Formula, Theory, Remark, Result
cubic BP(110)/hexagonal MgTe(10-10) stack, r2SCAN+rVV10 with HSE06 band edges, -, VBO (BP − MgTe) 0.20 eV; CBO (BP − MgTe) -0.96 eV
Cr(110) on Sr-ended SrHfO3(010) (orthorhombic perovskite structure), r2SCAN+rVV10 with HSE06 band edges, -, n-type Schottky barrier 1.91 eV
cubic TbAs(100) on top of cubic SiC2N4(100), r2SCAN+rVV10, -, shortest nearest-neighbor distance across the interface 2.19 Å
orthorhombic Rh2S3(010)/hexagonal SrTa4O11(10-12) stack, r2SCAN+rVV10 with HSE06 band edges, -, VBO (Rh2S3 − SrTa4O11) 1.94 eV; CBO (Rh2S3 − SrTa4O11) -1.82 eV
NiB/ZnS(001) stack, r2SCAN, -, interfacial energy per unit area (γ_int) 1.39 J m⁻²
"crystalline W3AlC4/a-HfSiO4 gate stack, with 2 interfacial O atoms per nm²", r2SCAN with HSE06 band edges, a learned potential made the glass; doubtful, p-type Schottky barrier 3.861 eV
cubic TiRu(110) on top of monoclinic GdTaO4(010), r2SCAN+rVV10, -, shortest nearest-neighbor distance across the interface 2.07 Å; interface dipole 0.73 eV
cubic Rb2O(111) on top of rhombohedral GeSb2Te4(0001), r2SCAN+rVV10, -, interface separation energy 0.34 J m⁻²; shortest nearest-neighbor distance across the interface 3.63 Å; interface dipole -2.43 eV
a-BScO3 deposited on GaN, r2SCAN, a learned potential made the glass, dielectric layer mass density 2.600 g/cm3; insulator ε∞ 2.929
Hf/AlSb(001) stack, r2SCAN with HSE06 band edges, this method failed a lab check: a barrier's change between two contacts on one III–V crystal; this method failed a lab check: a barrier's change between two nitrides or other such compounds on Si or Ge, n-type Schottky barrier 0.93 eV; p-type Schottky barrier 0.64 eV
junction between KTa0.75Sb0.25O3 and Sr0.5Ca0.5SnO3 on a (001) SrTiO3 substrate, a dielectric-dependent hybrid + SOC, -, VBO (KTa0.75Sb0.25O3 − Sr0.5Ca0.5SnO3) 0.138 eV; calculated band gap Eg of KTa0.75Sb0.25O3 4.285 eV; calculated band gap Eg of Sr0.5Ca0.5SnO3 4.999 eV
rhombohedral LaAlO3(01-12) on top of cubic Cu(100), r2SCAN+rVV10, an idealized interface; this method failed its lab check, clamped-ion inverse interface capacitance 2.7 m²/F; clamped-ion EOT penalty 0.9 Å